compound  symmetry  case  theory  remark  result
reaction SiH3CH3* → CH3* + SiH3* on Ru/Si-terminated CsCl-type RuSi(110) precovered with 3.1 PF3 per nm²  -  0.97 nm² cell  optB88-vdW//rev-vdW-DF2  the same calculation in rev-vdW-DF2 missed its lab check on clean surfaces' barriers; the surface itself rearranges  activation barrier for the back reaction starting from separately adsorbed products 0.65 eV; ETS relative to the gas-phase reactant -0.02 eV; coverage-induced shift of the transition-state energy from its clean-surface value, both relative to the gas phase 0.08 eV
amorphous InGaZnO4 with 6.9 OH groups/nm²  -  surface O atom (bonded to 2 Zn, and to Zr of the adsorbate; 0.3 Å below the adsorbate-free surface's top heavy atom) beside the adsorbed product of the step O-H* + O-ZrCl3* → (O)2ZrCl2* + HCl (earlier: ZrCl4 binds at O-H and loses Cl as HCl), coverage 0.86 per nm²  PBEsol ΔSCF on r2SCAN+rVV10 geometries  its lab check passed, but had no case like this; one small patch, and a learned potential made the glass; the surface is metastable, as it has a lower form; the product may have lower forms  O 1s core-level binding energy (CLBE, from the surface's pre-adsorption vacuum level, aligned to one measured peak) 534.83 eV; binding energy offset of the oxygen 1s photoemission peak from the substrate's own peak 0.19 eV
P-4m2 InAlP2 with 6.8×10²⁰ Sn atoms/cm³ occupying 6.25% of the In positions  -  ordered alloy, periodic array of neutral dopants, at the undoped r2SCAN lattice, no spin-orbit coupling  DFT (r2SCAN)  not checked against measurements; its carriers are neither clearly free nor bound  calculated Δ(EC − EV) on doping for the host-like band edges -0.032 eV
the reaction HCOO* → HCO* + O* on Rh(100)  -  -  harmonic transition-state theory on r2SCAN+rVV10//rev-vdW-DF2  the same calculation in rev-vdW-DF2 missed its lab check on barriers  log10 of the forward rate coefficient in s⁻¹ at 200 °C 3.1; log10 of the forward rate coefficient in s⁻¹ at 300 °C 4.7; log10 of the forward rate coefficient in s⁻¹ at 400 °C 5.8; log₁₀(k_−1/s⁻¹), reverse step, per site with θ = 1 for each reacting adsorbate, T = 300 °C 3.0
amorphous In-Zn oxide (In:Zn = 1:1)  -  O atom (bonded to 3 In and 1 Zn; 2.00 Å from the defect) at an O vacancy (charge +2; the missing O was bonded to 1 In and 3 Zn; nearest metals In at 1.9 Å, Zn at 2.2 Å, Zn at 2.6 Å, Zn at 3.0 Å and Zn at 3.3 Å)  HSE06 on r2SCAN geometries  such values missed their lab check; a learned potential made the glass; includes a lasting rearrangement of the glass  ¹⁷O NMR quadrupolar coupling parameter C_Q -3.80 MHz
rock-salt lead selenide  Fm-3m  K replacing Pb  DD-RSH-CAM  -  r_min(K–Se), charge state q = -1 3.17 Å; off-center displacement of K (charge state -1) 0.00 Å
Si-N bond cleavage in Si(OH)2F-NHSiH3 (silicon nitride cluster model) by HO2⁻ in water, O-O bond of HO2⁻ retained  -  3 further explicit waters, etchant at 1 mol/L, associative path  ωB97M-V/SMD//B3LYP-D4  this method missed its lab check  reactant-complex free energy at 25 °C, referenced to the free reactants -20.8 kJ/mol; ΔG of TS1 for Si-O bond formation at 25 °C with respect to the separate reactants 5.6 kJ/mol; ΔG(INT1, adduct) at 25 °C relative to separated reactants -20.8 kJ/mol; free energy of intermediate 2 (an adduct) with respect to the isolated reactants at 25 °C 9.8 kJ/mol; relative Gibbs energy of TS3 (Si-N scission, 25 °C, separated reactants = 0) 17.0 kJ/mol; Gibbs energy ΔG of the post-reactive complex relative to the reactants at infinite separation (25 °C) -42.7 kJ/mol
rutile SnO2  P42/mnm  Hg on Sn's site, charge +1, spin 1/2, about C2h symmetry, nucleus: O with 2 Sn at 2.03 to 2.04 Å and 1 Hg at 2.21 Å, with the most spin, mean of 2 alike  r2SCAN on HSE06 geometries  -  e²qQ/h for ¹⁷O 8.44 MHz; net unpaired spin inside the atomic Voronoi polyhedron 0.284 electrons
α-cristobalite SiO2(101) with single silanols (one OH per surface Si) at 4.9 per nm²  -  reaction O-Sb(OEt)2* + H2S → O-Sb(OEt)(SH)* + EtOH (co-reactant's ligand exchange; following O-H* + Sb(OEt)3 → O-Sb(OEt)2* + EtOH; the grafted Sb is bonded to one O of the surface), 1.63 nm² cell  r2SCAN+rVV10  -  Bader charge on the reacting Sb atom in the transition state 1.96 e; Bader charge on the reacting O atom in the transition state -1.16 e; Bader charge on the reacting S atom in the transition state -0.54 e; Bader charge on the reacting H atom in the transition state 0.51 e
restructured a-Al2O3 with OH groups after adsorption of 3.6 HF molecules per nm²  -  1.11 nm² cell  r2SCAN+rVV10  a rebuilt layer, which a real surface needn't reach; one patch of a glass that a learned potential made  initial mean Bader charge of surface Al later bonded to 2 added F 2.58 e; mean net atomic charge (Bader) after modification, surface Al with 2 added F neighbours 2.61 e; initial mean bond distance to back-bonded O neighbors, intact bonds, for surface Al that takes up 2 added F 1.777 Å; mean d(Al–O) of intact back bonds, post-modification, surface Al with 2 added F 1.809 Å
silicon carbide  P63mc  Ti on Si's site at the threading edge (a-type) dislocation, 4H polytype, Burgers vector 1/3⟨11-20⟩, line along [0001], glide plane (1-100), lowest core structure found, one defect per 10.1 Å of line  HSE06 on r2SCAN geometries  the same calculation in r2SCAN missed its lab check in Si; may not be converged with the cell's size; a better reconstructed core would probably bind less  binding energy to the dislocation in charge state 0 (positive = attractive) 2.60 eV
reaction Zr(CH3O)(MeCp)* → Zr(MeCp)* + CH3O* on Al-terminated D023-ZrAl3(110)  -  -  rev-vdW-DF2  this method missed its lab check  ETS − EIS, with the adsorbed reactant as initial state 0.82 eV
diamond cubic Si  Fd-3m  Au on Si's site next to interstitial Cr, charge -1, spin 2, about Cs symmetry, nucleus: Si with 4 Si at 2.31 to 2.36 Å, 4.8 Å from the atom with the most spin, mean of 2 alike  r2SCAN on HSE06 geometries  sensitive to the k-mesh; the isotropic part lacks core polarization  isotropic part of the ²⁹Si hyperfine tensor -10.1 MHz; axial component b of the ²⁹Si hyperfine tensor (A∥ = a + 2b) -0.24 MHz
amorphous oxide with a metal composition of In:Ga:Zn = 3:1:2  -  metal with a share of the trapped electrons at interstitial H (charge -1; with two electrons trapped on metals)  HSE06 ΔSCF on r2SCAN geometries  not checked against measurements; a learned potential made the glass; most sites may ionize in a larger cell; some sites include a lasting rearrangement of the glass; most sites are probably less stable than at charge +1  Ga 2p ΔBE spread (1σ over the 7 selected sites that are Ga) 0.32 eV
wz-ZnO with a cation-site Cd concentration of 8.33%  -  (0001) film at +3% biaxial strain, one quasi-random Zn44Cd4O48 cell, uniform polarization reversal through the layered hexagonal structure  DFT (r2SCAN)  the same calculation in r2SCAN+rVV10 missed its lab check; real films switch at far lower fields  intrinsic switching field from the maximum slope of the energy path, forward 15.2 MV/cm; intrinsic Ec from the steepest slope of the path (backward) 15.1 MV/cm
intermediate in the aqueous cleavage of the Si-O bond of Si(OH)3-OB(OH)3⁻ (a cluster model of borosilicate glass) by HO2⁻ (keeping its O-O bond)  -  3 further explicit waters, etchant at 1 mol/L, associative path; at this point: adduct  B3LYP-D4/C-PCM  continuum solvation is poor at so high a charge  distance between the central Si and the leaving O 1.660 Å
BN  F-43m  vacancy of N, net spin 1 μB at charge 0 and 0 μB at charge -1  DFT (r2SCAN)  a lower electronic state was found; such values missed their lab check  FWHM at 0 K of the luminescence from hole capture by a centre of charge -1 0.86 eV
short-circuited TiN(111)/Hf0.5Zr0.5O2(001)/TiN(111) capacitor with a polar Pca2_1 film and Ti-terminated electrodes  -  8 cation planes thick, ordered alloy, rock-salt TiN strained to fit the film, abrupt single-domain model, polarization counted from cubic fluorite, with 1/2 O removed and 1/2 N added for each outermost cation at its top interface, polarized toward the top interface, planes counted from the interface that the polarization points away from  r2SCAN+rVV10  not checked against measurements; the film became distorted at an interface  average Bader charge of the cations in cation plane 7 2.54 e; average Bader charge of the cations in cation plane 8 2.00 e
the aqueous cleavage of the Ge-Si bond of GeH2(SiH3)-SiH3 (a cluster model of SiGe) by OH⁻  -  4 further explicit waters, etchant at 1 mol/L, direct path with no adduct  ωB97M-V/SMD//B3LYP-D4  this method missed its lab check; no saddle was found, so a constrained structure stands in for it  first-step Gibbs energy barrier relative to the infinitely separated reactants (Ge–O bond making, Ge–Si bond breaking and H transfer, 25 °C) 115.7 kJ/mol
Zn substituting for one Al atom at a depth of 2.1 Å in Al/Ru-terminated RuAl(110)  -  -  r2SCAN+rVV10 on rescaled rev-vdW-DF2 geometries  the same calculation in rev-vdW-DF2 missed its lab check on pure metals; the slab may have a lower magnetic state  E_f(Zn_Al) with respect to solid Zn and Al 1.74 eV; E_seg (vs. equivalent site 4.2 Å deep, negative when this site is preferred) 0.01 eV
clean Ge(001)-2×1  -  band of the Ge-H stretch of GeH bonded to three Ge (one mode per cell) at the reacting site after the step SiH2Cl2(g) → SiHCl2* + H* (at the two atoms of one dimer (bare Ge and bare Ge)), 2.6 nm² cell  r2SCAN+rVV10  the product may have lower forms  vibrational frequency in the harmonic approximation 2049 cm^-1; anharmonic wavenumber ν̃_anh (Morse approximation) 1968 cm^-1; harmonic vibrational frequency upon H-to-D isotopic substitution 1459 cm^-1
Cu on Ta's site in amorphous Ta4N  -  mean over sites  RPBE on r2SCAN geometries  not checked against measurements; a learned potential made the glass; sites were chosen for an easy hop of the host's atom  attractive interaction energy with a neighbouring Ta vacancy (negative if repulsive) 0.01 eV; Q − Q_self for the vacancy hop, with Ta as the self-diffusing atom (barrier difference less binding) -0.23 eV
dissociation of adsorbed SiH3CH3 into adsorbed CH3 and SiH3 on the Si-terminated (112) surface of tetragonal MoSi2 carrying 5.6 I atoms per nm²  -  1.24 nm² cell  rev-vdW-DF2  not checked against measurements; the surface itself rearranges; the search may have missed a lower arrangement of the layer  ΔE_rxn (species adsorbed separately) 0.32 eV
gallium dangling bond back-bonded to three N atoms with an H atom added, near the interface of SiO2 on the polar faces of GaN  -  0.6 Å into the GaN from interface 1, the Ga face, (0001), of GaN against SiO2  hybrid DFT (HSE06)  one site in one model; a lower structure may be missing; a form with H as a separate proton is probably lower; not checked against measurements  H dissociation energy to an interstitial site 4.8 Å into GaN, EF at EV of GaN (positive if bound) -2.60 eV